{"formula": "KV₃Sb₅", "sg": "P6/mmm", "xc": "r2SCAN+rVV10", "elastic constant (C11) [GPa]": 117, "elastic constant (C12) [GPa]": 54.2, "elastic constant (C13) [GPa]": 11.1, "elastic constant (C33) [GPa]": 34.1, "elastic constant (C44) [GPa]": 3.8}
{"formula": "Sc₂Mg₃Pd₄", "sg": "P-3m1", "xc": "r2SCAN meta-GGA", "states at the Fermi level [per eV per atom]": 0.54}
{"formula": "MgZnSi2As4", "sg": "I-4", "xc": "r2SCAN meta-GGA", "hole mass (in the ab plane) [m_e]": 0.49, "hole mass (along c) [m_e]": 0.30}
{"formula": "MgAu₈Zn₂", "sg": "C2/m", "xc": "r2SCAN meta-GGA", "resistivity times mean free path along worst axis [×10⁻¹⁶ Ω m²]": 14.6}
{"formula": "Au₂InSn₂", "sg": "P2₁/m", "xc": "r2SCAN meta-GGA", "interband ε2 (0.5 eV)": 143, "interband ε2 (0.75 eV)": 102, "interband ε2 (1 eV)": 70, "interband ε2 (1.25 eV)": 49, "interband ε2 (1.5 eV)": 38, "interband ε2 (2 eV)": 25}
{"formula": "Al₂Si₄O₁₀(O₂)", "sg": "P-1", "xc": "r2SCAN+rVV10", "electron effective mass [m_e]": 11.00}
{"formula": "aramayoite (Ag₃BiSb₂S₆)", "xc": "r2SCAN meta-GGA", "distance to the next valence band [eV]": 0.34}
{"formula": "SnH₆C₂OSF₂", "sg": "P-1", "xc": "r2SCAN+rVV10", "shear modulus [GPa]": 7.7, "Young's modulus [GPa]": 19.1, "Poisson ratio": 0.25, "density [g/cm³]": 2.64, "hydrostatic bulk modulus [GPa]": 12.6, "universal anisotropy index": 0.56}
{"formula": "In2GaTe4", "sg": "I-42m", "xc": "r2SCAN+rVV10", "states at Fermi level with spin-orbit coupling [per eV per atom]": 0.32}
{"formula": "HfZr₂Au₆", "sg": "C2/m", "xc": "r2SCAN meta-GGA", "states at the Fermi level [per eV per atom]": 0.46}
{"formula": "AgAuF₄", "sg": "Fddd", "xc": "r2SCAN meta-GGA", "mean Bader basin volume (Ag) [Å³]": 19.6, "mean Bader basin volume (Au) [Å³]": 16.5, "mean Bader basin volume (F) [Å³]": 13.4}
{"formula": "Ag₂Hf(PO₄)₂", "sg": "P-3", "xc": "r2SCAN meta-GGA", "gap slope with pressure [meV/GPa]": 23.2, "computed gap slope with log volume [eV]": -1.62, "computed least direct gap slope with log volume [eV]": -1.94, "hydrostatic bulk modulus [GPa]": 69.9}
{"formula": "Y₂Ag₂Zn", "sg": "P4/mbm", "xc": "r2SCAN meta-GGA", "formation energy [eV/atom]": -0.24}
{"formula": "Ba₄NiGa₃", "sg": "Pmm2", "xc": "r2SCAN meta-GGA", "formation energy [eV/atom]": -0.33}
{"formula": "Mg₂HfZrN₄", "sg": "P2/m", "xc": "r2SCAN meta-GGA", "distance to the next valence band [eV]": 0.00}
{"formula": "Ti₅Ta₂FeCo₂", "sg": "P4/mbm", "xc": "r2SCAN meta-GGA", "volume [Å³/atom]": 15.1}